Calculated properties

Formula  Space group  Case  Method  Result  observed
Ba4PtCu3  #38  -  r2SCAN meta-GGA  average volume per atom 31.8 Å^3/atom  -
NiGe(OH)6  R-3  neutral O vacancy, O-rich  r2SCAN+U  formation energy E_f 3.97 eV  -
Rh2ZnB2  I4/mmm  -  revTPSS  magnetic moment per atom 0.00 μB/atom  -
Al2GeO5  #62  -  HSE06 hybrid DFT  calculated band gap 5.79 eV  -
TiPd3  #194  -  DFT-LDA  bulk modulus B0 226 GPa  -
LuY4Co4Al3(011) surface  #26  -  r2SCAN meta-GGA  surface energy σ 1.26 J/m2  -
NaCa3C16Cl3  #156  -  r2SCAN+rVV10  heat of formation -0.51 eV atom⁻¹  -
YAl3I12  #161  -  r2SCAN+rVV10  average volume per atom 40.2 Å^3/atom  -
In2Ga7Te9  C2/m  (001) surface  r2SCAN+rVV10  surface energy σ 0.09 J/m2  -
GeS2  #217  -  r2SCAN+rVV10  ρ 2.61 g/cm^3; energy above the convex hull of competing phases 40 meV per atom; cohesive energy 3.76 eV atom⁻¹  GeS2 (orthorhombic, Fdd2): density 3.01 g/cm³ (298 K); GeS2 (phase not stated): cohesive energy 3.63 eV per atom (heats of formation)
CaBe2Te2  R-3m  -  r2SCAN+rVV10  shear modulus G 34 GPa; Young's modulus E 81 GPa  -
Ni5Cr2O8  #147  -  r2SCAN meta-GGA  ρ 6.26 g/cm^3; energy above the convex hull of competing phases 28 meV per atom; cohesive energy 5.09 eV atom⁻¹  -
Sr5(AsO4)3F  #176  -  an optimally tuned hybrid with spin-orbit coupling  calculated band gap 7.65 eV  -
Cs4BeGa3Ti3O12(AsO4)  #1  neutral V(O), O-rich  r2SCAN meta-GGA  formation energy E_f 2.29 eV  -
Na2SrO2(0001) surface  #164  -  r2SCAN+rVV10  depth of the conduction band minimum below the vacuum level in semilocal DFT -0.59 eV; semilocal IP 2.80 eV  -
Zr7WB16  #191  single tungsten impurity atom  r2SCAN meta-GGA  solution energy E_sol of the solute -0.28 eV; dissolution energy per dopant atom at saturation 0.82 eV; change in supercell volume induced by a single dopant atom -6.0 Å^3; binding energy of the impurity-vacancy pair 0.92 eV  -